Task: estimate the r2SCAN+rVV10 result for the (110) RhMn₄Ta₅ surface [P4/mmm] (d_slab = 8.5 Å).
Answer: density of states within about 0.2 eV of the Fermi level 0.695 states/eV per atom

Task: estimate the r²SCAN result for Sn₄Ge₅Si₇ [Cm].
Answer: lattice constant a 27.82 Å, lattice constant b 4.080 Å and lattice constant c 7.091 Å

Q: What does SevenNet-l3i5 (machine-learned potential) give for a germanium-on-platinum substitution (Ge_Pt) in Cu3Au-type InPt₃ (substituted fraction x = 1/24)?
A: The substitution energy is 0.11 eV.

Task: estimate the HSE result for the (110) In₂PAs surface [P4/mmm] (d_slab = 11.1 Å) (remark: doubtful).
Answer: density of states within about 0.2 eV of the Fermi level 0.534 states/eV per atom

Q: What does r2SCAN+rVV10 give for GaAlTl₂Se₄ [I4̄2m]?
A: The elastic Debye temperature is 181.9 K.

Task: estimate the r2SCAN+D3(BJ) result for a neutral Sc vacancy (site 2 of 4) in YScN2 [R3m] (48-atom cell, from the pure elements).
Answer: defect formation energy 10.37 eV

Task: estimate the r2SCAN+rVV10 result for PtCoSe₄ [P1].
Answer: energy of formation -0.38 eV per atom

Task: estimate the vdW-DF3-opt1 result for Al substituting for Si in Pt3Si [C2/m] (1 in 8).
Answer: density of states within about 0.4 eV of the Fermi level 0.376 states/eV per atom

Q: What does r²SCAN give for LaYSeS [R3m]?
A: The calculated band gap is 0.00 eV.

Task: estimate the PET-MAD-S 1.6 (machine-learned potential) result for NiAl₇Pd₆Pt₂La₄ [P4̄2m] (widely separated impurity pair).
Answer: interaction energy of the pair (negative for attraction) 0.011 eV

Task: estimate the vdW-DF2 result for the (001) TiGe surface [Cmcm] (d_slab = 16.5 Å).
Answer: density of states within about 0.2 eV of the Fermi level 0.590 states/eV per atom

Q: What does WC give for the (110) surface of PtHg [P4/mmm] (8.4 Å film)?
A: The density of states within about 0.2 eV of the Fermi level is 0.375 states/eV per atom.

Q: What does GGA-PBEsol give for the (11-20) surface of RbAlSbH [R3m] (4.4 Å film)?
A: The calculated smallest direct gap is 1.693 eV.

Task: estimate the HSE result for Mo₂Sc₂C₃ [P1̄].
Answer: volume 12.8 Å³ per atom

Task: estimate the DFT-LDA result for IrMo₃ [Pm3̄n].
Answer: density of states within about 0.4 eV of the Fermi level 1.098 states/eV per atom

Q: What does r²SCAN give for the (101̄1) Ni₄Co surface [R3̄m] (d_slab = 8.5 Å)?
A: The mean distance to the nearest neighbour is 2.402 Å, the distance between the film's outermost nuclei is 7.814 Å and the shortest distance between two atoms is 2.382 Å.